Task: estimate the DFT-r2SCAN result for an O atom (bonded to 4 In; 2.63 Å from the defect) at an O vacancy holding one H (charge -1; as H on metal; the missing O was bonded to 4 In; nearest metals In at 1.9 Å, In at 2.2 Å, In at 2.4 Å, In at 2.4 Å and In at 3.4 Å) in a-In2O3 (remark: not checked against measurements; a learned potential made the glass; it may ionize in a larger cell; metals trap two of the electrons, and in HSE06 such forms are almost never as stable as charge +1; includes a lasting rearrangement of the glass; without the cell's charged background, about 0.2 eV higher per unit of positive charge; with the core hole its sign may differ).
Answer: initial-state O 1s binding-energy shift (relative to its element's mean in the defect-free film) 0.00 eV and initial-state O 1s binding-energy shift (relative to the same atom without the defect) 0.16 eV

Q: What does DFT-r2SCAN give for an O atom (bonded to 2 In and 2 Zn; 2.92 Å from the defect) at an O vacancy holding one H (charge -1; as H on metal; the missing O was bonded to 3 Zn; nearest metals Zn at 1.7 Å, Zn at 1.7 Å, Zn at 2.8 Å, Zn at 3.1 Å and In at 3.1 Å) in a-InZnO (In:Zn = 1:2) (remark: not checked against measurements; a learned potential made the glass; it may ionize in a larger cell; metals trap two of the electrons, and in HSE06 such forms are almost never as stable as charge +1; includes a lasting rearrangement of the glass; without the cell's charged background, about 0.2 eV higher per unit of positive charge; with the core hole its sign may differ)?
A: The initial-state O 1s binding-energy shift (relative to its element's mean in the defect-free film) is -0.02 eV and the initial-state O 1s binding-energy shift (relative to the same atom without the defect) is -0.33 eV.